PdNiMn6N2 [P4/mmm] by r2SCAN → formation energy -0.45 eV/atom
MgIr4Si6 [I-42m] by r2SCAN → atomic volume 15.9 Å³/atom